{"compound": "Si vacancy decorated with 2 H atoms near the interface of Si4O5N2 on Si(001)", "system": "z = 1.0 Å into Si, with z = 0 at interface 1", "method": "HSE06", "remark": "one site in one model; shallow levels aren't counted; includes a wider rearrangement of the stack", "charge state stable for all Fermi levels in the Si band gap [e]": 0.00}
{"compound": "a Si dangling bond (backed by three O) with added F near the interface of SiO2 on Si(110) (model 2)", "system": "3.5 Å into the amorphous SiO2 from interface 1", "method": "HSE06", "remark": "one site in one model; shallow levels aren't counted; a lower structure may be missing", "charge state stable for all Fermi levels in the Si band gap [e]": 0.00}